Computed values

The (110) surface of Co5GeSi4 (space group P4/m) (18.1 Å film) was studied in DFT (PBEsol), where its surface energy equals 1.1 J/m².
The (100) surface of In2Ga3Sb5 (space group I-4m2) (6.7 Å film) was studied in DFT (r2SCAN), where its surface energy equals 0.5 J/m².
Within r²SCAN+D3(BJ), orthorhombic YTaN2O (110) (space group Pmc2_1) (12.5 Å thick) is found to have a surface energy of 1.8 J/m².
Within hybrid DFT (HSE06), tetragonal La2Sc2Ge2N (100) (space group I4/mmm) (10.9 Å thick) (remark: doubtful: it includes the strain energy of another functional's geometry) is found to have a surface energy of 1.4 J/m².